Calculated properties

Q: What does r²SCAN give for orthorhombic Pa₂S₃ (Pnma)?
A: The Pa spin moment magnitude (with SOC) is 0.77 Bohr magnetons.

Q: What does r²SCAN give for tetragonal Ca₂HfRh₅Si₂ (P4/mbm)?
A: The density of electronic states at ε_F is 0.27 per eV per atom.

Task: estimate the r2SCAN+U result for trigonal BiMnPaO₆ (P312).
Answer: Bi-site V_zz 11.6 ×10²¹ V/m², η of the EFG at Bi 0.00, magnitude of e²qQ/h at the Bi site 118 MHz, highest zero-field quadrupole resonance frequency of the Bi nuclei 19.7 MHz, Mn-site V_zz 0.115 ×10²¹ V/m² and η of the EFG at Mn 0.26

Q: What does r²SCAN give for CuMnScSe3 (P21/m)?
A: The m_h* (∥ b) is 0.31 m0 and the hole effective mass at 4 degrees from the crystallographic c direction is 14 m0.

Task: estimate the HSE result for monoclinic AmMo(PO₄)₂ (C2/m).
Answer: calculated E_g (direct) 1.92 eV

Task: estimate the r2SCAN shifted to the HSE06 gap result for orthorhombic Pb₄Ti₂Ta₂O₁₃ (Imm2).
Answer: static refractive index n(0) 2.43, electronic contribution to the dielectric constant 5.89, refractive index at 589 nm 2.55, long-wavelength refractive-index anisotropy 0.092, birefringence at 589 nm 0.109 and ν_d 16

Q: What does r²SCAN give for monoclinic Cu₅Au₆Zn (P2/m)?
A: The plasma energy is 8.34 eV, the Fermi velocity v_F (rms) is 11.7 ×10⁵ m/s, the product of resistivity and mean free path is 8.52 ×10⁻¹⁶ Ω m², the minimum plasma energy ħω_p is 8.03 eV, the ħω_p (max) is 8.58 eV and the resistivity–mean free path product along the best axis is 8.00 ×10⁻¹⁶ Ω m².

Task: estimate the r²SCAN result for monoclinic Y₂Ir₂Ga₃ (C2/m).
Answer: unscreened free-electron (Drude) plasma energy 4.15 eV, minimum unscreened ħω_p over polarizations 3.59 eV, lowest-energy plasmon 14.97 eV, solar absorptance at zero transmittance 46 %, visible light transmission (VLT) through a 10 nm film 33 % and energy width ΔE of the hyperbolic window 0.00 eV

Task: estimate the r2SCAN shifted to the HSE06 gap result for monoclinic LiTlTc₂O₈ (C2/m).
Answer: E_onset (direct absorption, α = 1/μm) 4.03 eV, calculated absorption onset energy minus bandgap 0.26 eV, E_onset (direct absorption, α = 10/μm) 4.20 eV, coefficient of direct absorption for 589 nm light 0.00 per μm and ideal solar cell efficiency for a 0.5 μm thick absorber with direct absorption only 0.0 %

Task: estimate the r2SCAN+rVV10 result for Rb2TaI8 (C2/m).
Answer: mean Bader basin volume V_Bader of Rb 30.1 Å³, mean Bader basin volume V_Bader of Ta 14.4 Å³ and mean Bader basin volume V_Bader of I 50.0 Å³

Q: What does r²SCAN give for hexagonal Y₅Ir₁₉Si₁₂ (P6̄2m)?
A: The maximum ρλ over the transport axes is 84.4 ×10⁻¹⁶ Ω m².

Task: estimate the r²SCAN result for orthorhombic RbTlTiO₃ (Cmcm).
Answer: average volume per atom 19.2 Å3/atom